{"compound": "Y substituting for Hf at the 180° domain wall on (100) in ferroelectric orthorhombic (Pca2_1) Hf0.5Zr0.5O2", "system": "wall propagation with O ions staying in their original cation tetrahedra, tetragonal pattern conserved, in-register polar layers, layer-by-layer cation alternation along the c axis, defect in charge state -1 at (0, 0, 0) of the nonpolar parent phase's cell, 1 defect per 51 Å² of domain wall", "method": "PBEsol on r2SCAN+rVV10 geometries", "remark": "not checked against measurements; the fixed cell favours places midway through a step; depends on the cell's width; uncorrected for its images' field, which can attract the wall", "energy barrier for the DW to step through the point defect, easy direction of motion [eV]": 0.077, "energy barrier for the DW to step through the point defect, hard direction of motion [eV]": 0.078, "overall barrier to wall passage through the defect, lower-barrier direction [eV]": 0.348, "highest overall energy barrier for domain-wall motion past the defect in the harder direction [eV]": 0.375}
{"compound": "Ge substituting for Ga at the 180° domain wall on (10-10) in wurtzite GaN", "system": "IDB* zigzag inversion boundary, net charge +1 on the defect, defect density on the wall 1 per 99 Å², wall moving as a whole flat front", "method": "PBEsol on r2SCAN+rVV10 geometries", "remark": "not checked against measurements; uncorrected for its images' field, which can attract the wall", "energy barrier for the DW to step through the point defect, easy direction of motion [eV]": 3.372, "energy barrier for the DW to step through the point defect, hard direction of motion [eV]": 3.504, "overall barrier to wall passage through the defect, lower-barrier direction [eV]": 3.435, "highest overall energy barrier for domain-wall motion past the defect in the harder direction [eV]": 3.504}
{"compound": "vacancy of oxygen at the 180-degree domain wall on (110) in polar orthorhombic (Pca21) Hf0.5Zr0.5O2", "system": "with the tetragonal pattern reversed and the polar layers in register, cations ordered in planes that alternate along c, charge 0, defect at (0.25, 0.75, 0.25) of the non-polar parent's cell, 3-fold O site, one defect per 74 Å² of wall, wall moving with oxygen crossing the cation plane", "method": "HSE06 on r2SCAN+rVV10 geometries", "remark": "not checked against measurements; depends on the cell's width", "energy barrier for the DW to step through the point defect, easy direction of motion [eV]": 0.254, "energy barrier for the DW to step through the point defect, hard direction of motion [eV]": 0.518, "overall barrier to wall passage through the defect, lower-barrier direction [eV]": 0.602, "highest overall energy barrier for domain-wall motion past the defect in the harder direction [eV]": 0.619, "E_b of the pristine domain wall (same wall area) [eV]": 0.283}
{"compound": "O substituting for N at the 180° domain wall on (21-30) in wurtzite AlN", "system": "kinked IDB* (one kink per 2½ cells) advancing by kink motion, +4% biaxial strain in the plane normal to the polar axis, defect charge +1, wall area per defect 83 Å²", "method": "PBEsol on r2SCAN+rVV10 geometries", "remark": "not checked against measurements; uncorrected for its images' field, which can attract the wall", "energy barrier for the DW to step through the point defect, easy direction of motion [eV]": 0.446, "energy barrier for the DW to step through the point defect, hard direction of motion [eV]": 0.446, "overall barrier to wall passage through the defect, lower-barrier direction [eV]": 0.678, "highest overall energy barrier for domain-wall motion past the defect in the harder direction [eV]": 0.714}
{"compound": "P in place of N at the 180° domain wall on (10-10) in wurtzite AlN", "system": "the zigzag inversion boundary IDB*, charge 0, one defect per 93 Å² of wall, wall moving held flat", "method": "r2SCAN+rVV10", "remark": "not checked against measurements", "energy barrier for the DW to step through the point defect, easy direction of motion [eV]": 3.289, "energy barrier for the DW to step through the point defect, hard direction of motion [eV]": 3.330, "overall barrier to wall passage through the defect, lower-barrier direction [eV]": 3.432, "highest overall energy barrier for domain-wall motion past the defect in the harder direction [eV]": 3.464, "E_b of the pristine domain wall (same wall area) [eV]": 3.109}
{"compound": "As substituting for N at the 180° domain wall on (10-10) in wurtzite GaN", "system": "IDB* zigzag inversion boundary, net charge 0 on the defect, defect density on the wall 1 per 99 Å², wall moving as a whole flat front", "method": "LDA on r2SCAN+rVV10 geometries", "remark": "not checked against measurements", "energy barrier for the DW to step through the point defect, easy direction of motion [eV]": 3.524, "energy barrier for the DW to step through the point defect, hard direction of motion [eV]": 3.557, "overall barrier to wall passage through the defect, lower-barrier direction [eV]": 3.679, "highest overall energy barrier for domain-wall motion past the defect in the harder direction [eV]": 3.702, "E_b of the pristine domain wall (same wall area) [eV]": 3.459}
{"compound": "Al in place of Hf at the 180° domain wall on (010) in polar orthorhombic (Pca21) Hf0.5Zr0.5O2", "system": "with the tetragonal pattern reversed and the polar layers in register, which is locally Pbca, cations ordered in planes that alternate along c, charge -1, defect at (0, 0, 0) of the non-polar parent's cell, one defect per 53 Å² of wall, wall moving with oxygen crossing the cation plane", "method": "PBEsol on r2SCAN+rVV10 geometries", "remark": "not checked against measurements; uncorrected for its images' field, which can attract the wall", "energy barrier for the DW to step through the point defect, easy direction of motion [eV]": 0.588, "energy barrier for the DW to step through the point defect, hard direction of motion [eV]": 0.780, "overall barrier to wall passage through the defect, lower-barrier direction [eV]": 0.931, "highest overall energy barrier for domain-wall motion past the defect in the harder direction [eV]": 0.943}
{"compound": "vacancy of oxygen at the 180-degree domain wall on (010) in polar orthorhombic (Pca21) HfO2", "system": "tetragonal order parameter of equal sign on both sides, polar layers in registry, charge q = 0, defect at (0.25, 0.25, 0.25) referred to the nonpolar parent cell, O site (CN 4), 53 Å² of wall per defect, wall moves by O shifting within its tetrahedral cation cage", "method": "PBEsol on r2SCAN+rVV10 geometries", "remark": "not checked against measurements", "energy barrier for the DW to step through the point defect, easy direction of motion [eV]": 0.215, "energy barrier for the DW to step through the point defect, hard direction of motion [eV]": 0.290, "overall barrier to wall passage through the defect, lower-barrier direction [eV]": 0.305, "highest overall energy barrier for domain-wall motion past the defect in the harder direction [eV]": 0.306, "E_b of the pristine domain wall (same wall area) [eV]": 0.234}
{"compound": "Ti substituting for Hf at the 180° domain wall on (010) in ferroelectric orthorhombic (Pca2_1) Hf0.5Zr0.5O2", "system": "X_2^- mode changes sign across the DW, polar layers unshifted (locally Pbca), [001] layered cation ordering, q = 0, site (0, 0, 0) in the nonpolar reference cell, 1 defect/53 Å² of DW, DW motion by O shifts across the cation plane", "method": "r2SCAN+rVV10", "remark": "not checked against measurements", "energy barrier for the DW to step through the point defect, easy direction of motion [eV]": 0.653, "energy barrier for the DW to step through the point defect, hard direction of motion [eV]": 0.661, "overall barrier to wall passage through the defect, lower-barrier direction [eV]": 0.789, "highest overall energy barrier for domain-wall motion past the defect in the harder direction [eV]": 0.790, "E_b of the pristine domain wall (same wall area) [eV]": 0.743}
{"compound": "vacancy of Li at the 180° domain wall on (11-20) in R3c LiTaO3", "system": "Y-type domain wall, defect charge -1, position (0.25, 0.25, 0.25) referred to the paraelectric parent's rhombohedral cell, one defect per 81 Å² in the wall plane", "method": "r2SCAN on r2SCAN+rVV10 geometries", "remark": "not checked against measurements; uncorrected for its images' field, which can attract the wall", "energy barrier for the DW to step through the point defect, easy direction of motion [eV]": 0.074, "energy barrier for the DW to step through the point defect, hard direction of motion [eV]": 0.102, "overall barrier to wall passage through the defect, lower-barrier direction [eV]": 0.179, "highest overall energy barrier for domain-wall motion past the defect in the harder direction [eV]": 0.181}
{"compound": "B substituting for Al at the 180° domain wall on (11-20) in wurtzite AlN", "system": "armchair inversion domain wall, charge state q = 0, areal defect density 1/(107 Å²), flat-wall motion", "method": "HSE06 on r2SCAN+rVV10 geometries", "remark": "not checked against measurements", "energy barrier for the DW to step through the point defect, easy direction of motion [eV]": 1.983, "energy barrier for the DW to step through the point defect, hard direction of motion [eV]": 1.983, "overall barrier to wall passage through the defect, lower-barrier direction [eV]": 2.235, "highest overall energy barrier for domain-wall motion past the defect in the harder direction [eV]": 2.235, "E_b of the pristine domain wall (same wall area) [eV]": 2.017}
{"compound": "F on the O site at the 180° ferroelectric domain wall on the (100) plane in tetragonal PbTiO3", "system": "strained to match SrTiO3 in a and b, defect carrying charge +1 at (0, 0.5, 0.5) in units of the non-polar parent's lattice vectors, sheet density of one defect per 65 Å² of wall, wall translated with a flat profile", "method": "r2SCAN+rVV10", "remark": "not checked against measurements; uncorrected for its images' field, which can attract the wall", "energy barrier for the DW to step through the point defect, easy direction of motion [eV]": 0.301, "energy barrier for the DW to step through the point defect, hard direction of motion [eV]": 0.362, "overall barrier to wall passage through the defect, lower-barrier direction [eV]": 0.404, "highest overall energy barrier for domain-wall motion past the defect in the harder direction [eV]": 0.405}
{"compound": "Sn in place of Nb at the 180° domain wall on (11-20) in R3c LiNbO3", "system": "the Y wall, charge -1, defect at (0, 0, 0) of the non-polar parent's rhombohedral cell, one defect per 82 Å² of wall", "method": "PBEsol on r2SCAN+rVV10 geometries", "remark": "not checked against measurements; uncorrected for its images' field, which can attract the wall", "energy barrier for the DW to step through the point defect, easy direction of motion [eV]": 0.108, "energy barrier for the DW to step through the point defect, hard direction of motion [eV]": 0.110, "overall barrier to wall passage through the defect, lower-barrier direction [eV]": 0.287, "highest overall energy barrier for domain-wall motion past the defect in the harder direction [eV]": 0.288}
{"compound": "Ga in place of Al at the 180° domain wall on (21-30) in wurtzite AlN", "system": "an IDB* with a kink every 2½ cells, whose step moves those kinks, charge 0, one defect per 82 Å² of wall", "method": "LDA on r2SCAN+rVV10 geometries", "remark": "not checked against measurements", "energy barrier for the DW to step through the point defect, easy direction of motion [eV]": 0.983, "energy barrier for the DW to step through the point defect, hard direction of motion [eV]": 0.983, "overall barrier to wall passage through the defect, lower-barrier direction [eV]": 1.080, "highest overall energy barrier for domain-wall motion past the defect in the harder direction [eV]": 1.081, "E_b of the pristine domain wall (same wall area) [eV]": 0.976}
{"compound": "F in place of O at the 180° domain wall on (010) in polar orthorhombic (Pca21) Hf0.5Zr0.5O2", "system": "with the tetragonal pattern reversed and the polar layers in register, which is locally Pbca, cations ordered in planes that alternate along c, charge +1, defect at (0.25, 0.25, 0.25) of the non-polar parent's cell, 4-fold O site, one defect per 53 Å² of wall, wall moving with oxygen crossing the cation plane", "method": "r2SCAN on r2SCAN+rVV10 geometries", "remark": "not checked against measurements; uncorrected for its images' field, which can attract the wall", "energy barrier for the DW to step through the point defect, easy direction of motion [eV]": 0.865, "energy barrier for the DW to step through the point defect, hard direction of motion [eV]": 0.901, "overall barrier to wall passage through the defect, lower-barrier direction [eV]": 0.904, "highest overall energy barrier for domain-wall motion past the defect in the harder direction [eV]": 0.919}
{"compound": "O vacancy at the 180° domain wall on (100) in tetragonal PbTiO3", "system": "strained to match SrTiO3 in a and b, defect carrying charge +2 at (0.5, 0.5, 0) in units of the non-polar parent's lattice vectors, sheet density of one defect per 145 Å² of wall, wall translated with a flat profile", "method": "HSE06 on r2SCAN+rVV10 geometries", "remark": "not checked against measurements; uncorrected for its images' field, which can attract the wall; may not be converged with the cell's length", "energy barrier for the DW to step through the point defect, easy direction of motion [eV]": 0.605, "energy barrier for the DW to step through the point defect, hard direction of motion [eV]": 0.607, "overall barrier to wall passage through the defect, lower-barrier direction [eV]": 1.317, "highest overall energy barrier for domain-wall motion past the defect in the harder direction [eV]": 1.317}
{"compound": "Sc substituting for Al at the 180° domain wall on (11-20) in wurtzite AlN", "system": "armchair inversion domain wall, charge state q = 0, areal defect density 1/(107 Å²), flat-wall motion", "method": "r2SCAN on r2SCAN+rVV10 geometries", "remark": "not checked against measurements", "energy barrier for the DW to step through the point defect, easy direction of motion [eV]": 1.885, "energy barrier for the DW to step through the point defect, hard direction of motion [eV]": 1.885, "overall barrier to wall passage through the defect, lower-barrier direction [eV]": 2.108, "highest overall energy barrier for domain-wall motion past the defect in the harder direction [eV]": 2.108, "E_b of the pristine domain wall (same wall area) [eV]": 2.048}
{"compound": "Y substituting for Zr at the 180° domain wall on (010) in ferroelectric orthorhombic (Pca2_1) ZrO2", "system": "tetragonal order retained and polar layers in registry across the DW, defect charge -1, site (0, 0, 0) of the nonpolar reference cell, 1 defect/54 Å² of DW, DW propagation by intra-tetrahedral O displacement", "method": "r2SCAN on r2SCAN+rVV10 geometries", "remark": "not checked against measurements; uncorrected for its images' field, which can attract the wall", "energy barrier for the DW to step through the point defect, easy direction of motion [eV]": 0.099, "energy barrier for the DW to step through the point defect, hard direction of motion [eV]": 0.217, "overall barrier to wall passage through the defect, lower-barrier direction [eV]": 0.217, "highest overall energy barrier for domain-wall motion past the defect in the harder direction [eV]": 0.275}
{"compound": "P in place of N at the 180° domain wall on (10-10) in wurtzite GaN", "system": "the zigzag inversion boundary IDB*, charge 0, one defect per 99 Å² of wall, wall moving held flat", "method": "HSE06 on r2SCAN+rVV10 geometries", "remark": "not checked against measurements", "energy barrier for the DW to step through the point defect, easy direction of motion [eV]": 3.537, "energy barrier for the DW to step through the point defect, hard direction of motion [eV]": 3.623, "overall barrier to wall passage through the defect, lower-barrier direction [eV]": 3.737, "highest overall energy barrier for domain-wall motion past the defect in the harder direction [eV]": 3.755, "E_b of the pristine domain wall (same wall area) [eV]": 3.425}
{"compound": "Nb in place of Ti at the 180° domain wall on (100) in tetragonal PbTiO3", "system": "with a and b clamped to SrTiO3, charge +1, defect at (0.5, 0.5, 0.5) of the non-polar parent's cell, one defect per 65 Å² of wall, wall moving held flat", "method": "LDA on r2SCAN+rVV10 geometries", "remark": "not checked against measurements; uncorrected for its images' field, which can attract the wall; may not be converged with the cell's length", "energy barrier for the DW to step through the point defect, easy direction of motion [eV]": 0.338, "energy barrier for the DW to step through the point defect, hard direction of motion [eV]": 0.340, "overall barrier to wall passage through the defect, lower-barrier direction [eV]": 0.387, "highest overall energy barrier for domain-wall motion past the defect in the harder direction [eV]": 0.389}
{"compound": "missing Ga atom at the 180° domain boundary on (21-30) in wurtzite-phase GaN", "system": "IDB* wall with one kink per 2.5 unit cells, moving by kink propagation, q = -3, wall area per defect 87 Å²", "method": "PBEsol on r2SCAN+rVV10 geometries", "remark": "not checked against measurements; uncorrected for its images' field, which can attract the wall", "energy barrier for the DW to step through the point defect, easy direction of motion [eV]": 0.357, "energy barrier for the DW to step through the point defect, hard direction of motion [eV]": 0.360, "overall barrier to wall passage through the defect, lower-barrier direction [eV]": 1.678, "highest overall energy barrier for domain-wall motion past the defect in the harder direction [eV]": 1.858}
{"compound": "La substituting for Zr at the 180° domain wall on (010) in ferroelectric orthorhombic (Pca2_1) ZrO2", "system": "locally Pbca wall with tetragonal-mode reversal but no polar-layer shift, moving with O going through the metal plane, one q = -1 defect per 54 Å² of wall, located at (0, 0, 0) in the non-polar parent cell", "method": "LDA on r2SCAN+rVV10 geometries", "remark": "not checked against measurements; uncorrected for its images' field, which can attract the wall", "energy barrier for the DW to step through the point defect, easy direction of motion [eV]": 0.649, "energy barrier for the DW to step through the point defect, hard direction of motion [eV]": 0.732, "overall barrier to wall passage through the defect, lower-barrier direction [eV]": 0.786, "highest overall energy barrier for domain-wall motion past the defect in the harder direction [eV]": 0.857}
{"compound": "N substituting for O at the 180° domain wall on (010) in ferroelectric orthorhombic (Pca2_1) HfO2", "system": "with the tetragonal pattern reversed and the polar layers in register, which is locally Pbca, at +1% biaxial strain across the polar axis, charge -1, defect at (0.25, 0.75, 0.25) of the non-polar parent's cell, 3-fold O site, one defect per 53 Å² of wall, wall moving with oxygen crossing the cation plane", "method": "r2SCAN on r2SCAN+rVV10 geometries", "remark": "not checked against measurements; uncorrected for its images' field, which can attract the wall", "energy barrier for the DW to step through the point defect, easy direction of motion [eV]": 0.890, "energy barrier for the DW to step through the point defect, hard direction of motion [eV]": 0.955, "overall barrier to wall passage through the defect, lower-barrier direction [eV]": 0.969, "highest overall energy barrier for domain-wall motion past the defect in the harder direction [eV]": 1.007}
{"compound": "Hf substituting for Zr at the 180° domain wall on (100) in ferroelectric orthorhombic (Pca2_1) ZrO2", "system": "tetragonal order retained and polar layers in registry across the DW, defect charge 0, site (0, 0, 0) of the nonpolar reference cell, 1 defect/51 Å² of DW, DW propagation by intra-tetrahedral O displacement", "method": "r2SCAN on r2SCAN+rVV10 geometries", "remark": "not checked against measurements; the fixed cell favours places midway through a step; depends on the cell's width", "energy barrier for the DW to step through the point defect, easy direction of motion [eV]": 0.233, "energy barrier for the DW to step through the point defect, hard direction of motion [eV]": 0.233, "overall barrier to wall passage through the defect, lower-barrier direction [eV]": 0.236, "highest overall energy barrier for domain-wall motion past the defect in the harder direction [eV]": 0.236}